DFT results

Calculations on the reaction [C11H19O2]* + Mo(CO)6 → [C11H19O2]Mo(CO)5* + CO at a full inhibitor layer of 2,2,6,6-tetramethyl-3,5-heptanedione (enol) (bound by Hthd + OH* → C11H19O2* + H2O; 1.8 per nm²) on amorphous Al2O3 with 7.2 OH per nm² (1.11 nm² cell, gas at 10 Pa) with transition-state theory on rev-vdW-DF2//r²SCAN+rVV10 (remark: not checked against measurements; one patch of a glass that a learned potential made; the slab has a lower form; with estimated vibrations) yield a common logarithm of the net per-site reaction rate in s⁻¹ at 150 °C, competition from other reactions ignored of -20.8, a common logarithm of the net per-site reaction rate in s⁻¹ at 250 °C, competition from other reactions ignored of -16.9 and a common logarithm of the net per-site reaction rate in s⁻¹ at 350 °C, competition from other reactions ignored of -14.2.
With transition-state theory on rev-vdW-DF2//r²SCAN+rVV10, we obtain for the reaction Ru(chd)(CO)3 → Ru(chd)(CO)2* + CO* (Ru(chd)(CO)3 = tricarbonyl(1,3-cyclohexadiene)ruthenium) at a full inhibitor layer of butylphosphonic acid (bound by BuPO3H2 → PC4H10O3* + ½ H2; 5.7 per nm²) on clean (0001) facet of Ru (cell footprint 1.57 nm², gas pressure set to 10 Pa) (remark: not checked against measurements; a surface atom is drawn up, over an unknown barrier; from a constrained structure, not a true saddle; other bonds change too; the final products' energy is unknown; the reference layer relaxed to a lower form; the top may be a constrained point on the way into the layer; with estimated vibrations) a common logarithm of the net per-site reaction rate in s⁻¹ at 150 °C, competition from other reactions ignored of -72.4, a common logarithm of the net per-site reaction rate in s⁻¹ at 250 °C, competition from other reactions ignored of -59.3 and a common logarithm of the net per-site reaction rate in s⁻¹ at 350 °C, competition from other reactions ignored of -50.4.
With transition-state theory on HSE06-D3(BJ)//r²SCAN+rVV10, we obtain for the reaction O-H* + Ru(EtCp)2 → O-Ru(EtCp)* + EtCpH (Ru(EtCp)2 = bis(ethylcyclopentadienyl)ruthenium) at a full inhibitor layer of 1,3-diisopropylimidazol-2-ylidene (bound by IiPr + H* → C9H17N2*; 0.7 per nm²) on methylated a-SiO2 slab modeling SiOCH, bearing 2.8 Si-CH3 groups and 1.4 OH groups per nm² (cell footprint 1.45 nm², gas pressure set to 10 Pa) (remark: not checked against measurements; one patch of a glass that a learned potential made; the slab may have a lower form; with estimated vibrations) a common logarithm of the net per-site reaction rate in s⁻¹ at 150 °C, competition from other reactions ignored of -28.2, a common logarithm of the net per-site reaction rate in s⁻¹ at 250 °C, competition from other reactions ignored of -22.4 and a common logarithm of the net per-site reaction rate in s⁻¹ at 350 °C, competition from other reactions ignored of -18.8.
Calculations on the reaction BuCCH → C6H9* + H* (by C-H scission, opening one of the surface's Si-N bonds; BuCCH = 1-hexyne) on amorphous Si3N4 film surface with NH2 and NH site densities of 4.3 and 4.3 nm⁻², respectively (cell footprint 1.16 nm², gas pressure set to 10 Pa) with transition-state theory on optB88-vdW//r²SCAN+rVV10 (remark: r2SCAN+rVV10 missed its lab check on sticking probabilities; its edge-sharing tetrahedra may be unusually reactive; one patch of a glass that a learned potential made; the product can fall back, so it assumes a further step that takes 1 s; the slab has a lower form) yield a common logarithm of the net per-site reaction rate in s⁻¹ at 150 °C, competition from other reactions ignored of -10.9, a common logarithm of the net per-site reaction rate in s⁻¹ at 250 °C, competition from other reactions ignored of -9.2, a common logarithm of the net per-site reaction rate in s⁻¹ at 350 °C, competition from other reactions ignored of -9.4 and a common logarithm of the net per-site reaction rate in s⁻¹ at 450 °C, competition from other reactions ignored of -9.9.
With transition-state theory on optB88-vdW//r²SCAN+rVV10, we obtain for the reaction Hf(OiPr)4 → C12H27HfO4* + H* (by C-H scission; Hf(OiPr)4 = tetraisopropoxohafnium) at a full inhibitor layer of acetic acid (bound by AcOH → C2H3O2* + ½ H2; 7.4 per nm²), less one molecule per cell, on clean (110) facet of W (cell footprint 1.48 nm², gas pressure set to 10 Pa) (remark: not checked against measurements; assumes that the H is carried off; with estimated vibrations) a common logarithm of the net per-site reaction rate in s⁻¹ at 150 °C, competition from other reactions ignored of -24.7, a common logarithm of the net per-site reaction rate in s⁻¹ at 250 °C, competition from other reactions ignored of -21.2 and a common logarithm of the net per-site reaction rate in s⁻¹ at 350 °C, competition from other reactions ignored of -18.8.
With transition-state theory on rev-vdW-DF2//r²SCAN+rVV10, we obtain for the reaction [C2H5O]* + MoCl5 → Cl* + [C2H5O]MoCl4 at a full inhibitor layer of ethanol (bound by EtOH + OH* → C2H5O* + H2O; 5.9 per nm²) on a-HfO2 (6.7 OH/nm²) (cell footprint 1.19 nm², gas pressure set to 10 Pa) (remark: not checked against measurements; an unconfirmed saddle; one patch of a glass that a learned potential made; with estimated vibrations) a common logarithm of the net per-site reaction rate in s⁻¹ at 250 °C, competition from other reactions ignored of -8.4, a common logarithm of the net per-site reaction rate in s⁻¹ at 400 °C, competition from other reactions ignored of -7.0 and a common logarithm of the net per-site reaction rate in s⁻¹ at 550 °C, competition from other reactions ignored of -6.0.
Calculations on the reaction [C4H9S]* + HfCp(NMe2)3 → NMe2* + [C4H9S]Hf(C5H5)(NMe2)2 (HfCp(NMe2)3 = (cyclopentadienyl)tris(dimethylamido)hafnium) at a full inhibitor layer of butanethiol (bound by BuSH → C4H9S* + ½ H2; 6.1 per nm²), less one molecule per cell, on bare Cu(111) (1.48 nm² cell, gas at 10 Pa) with transition-state theory on optB88-vdW//r²SCAN+rVV10 (remark: not checked against measurements; a surface atom is drawn up, over an unknown barrier; an inhibitor lifts off the surface, over an unknown barrier; from a constrained structure, not a true saddle; the final products' energy is unknown; with estimated vibrations) yield a common logarithm of the net per-site reaction rate in s⁻¹ at 150 °C, competition from other reactions ignored of -25.7, a common logarithm of the net per-site reaction rate in s⁻¹ at 250 °C, competition from other reactions ignored of -21.3 and a common logarithm of the net per-site reaction rate in s⁻¹ at 350 °C, competition from other reactions ignored of -18.2.
With transition-state theory on r²SCAN+rVV10, we obtain for the reaction Ru(tmm)(CO)3 → Ru(tmm)(CO)2* + CO* (Ru(tmm)(CO)3 = tricarbonyl(trimethylenemethane)ruthenium) at a full inhibitor layer of butylphosphonic acid (bound by BuPO3H2 → PC4H10O3* + ½ H2; 5.9 per nm²), less one molecule per cell, on clean (110) facet of Mo (cell footprint 1.54 nm², gas pressure set to 10 Pa) (remark: not checked against measurements; a structure isn't fully relaxed; from a constrained structure, not a true saddle; the final products' energy is unknown; the inhibitors move aside, over an unknown barrier; the reference layer relaxed to a lower form; with estimated vibrations) a common logarithm of the net per-site reaction rate in s⁻¹ at 150 °C, competition from other reactions ignored of -79.5, a common logarithm of the net per-site reaction rate in s⁻¹ at 250 °C, competition from other reactions ignored of -64.9 and a common logarithm of the net per-site reaction rate in s⁻¹ at 350 °C, competition from other reactions ignored of -54.9.
With transition-state theory on optB88-vdW//r²SCAN+rVV10, we obtain for the reaction [C2H3O2]* + MoCl5 → Cl* + [C2H3O2]MoCl4* at a full inhibitor layer of acetic acid (bound by AcOH + OH* → C2H3O2* + H2O; 3.8 per nm²), less one molecule per cell, on disordered RuO2 on Ru(0001) with an OH density of 3.8 nm⁻² (ruthenium native-oxide model) (cell footprint 1.57 nm², gas pressure set to 10 Pa) (remark: not checked against measurements; its electronic state is in doubt; one patch of a glass that a learned potential made; other bonds change too; the product can fall back, so it assumes a further step that takes 1 s; the reference layer relaxed to a lower form; with estimated vibrations) a common logarithm of the net per-site reaction rate in s⁻¹ at 250 °C, competition from other reactions ignored of 4.1, a common logarithm of the net per-site reaction rate in s⁻¹ at 400 °C, competition from other reactions ignored of 1.4 and a common logarithm of the net per-site reaction rate in s⁻¹ at 550 °C, competition from other reactions ignored of -1.5.